Calculated properties

With PBEsol, we obtain for monoclinic Pd2MgNiO4 (C2/m, #12) a net magnetic moment μ of 0.00 μ_B/atom.